When gaseous NbF5(SMe2)⁻ (doublet, anion of: (dimethyl sulfide)pentafluoroniobium) is calculated with ωB97X-D3(BJ), the θ_max(F–Nb–S) is 174 deg.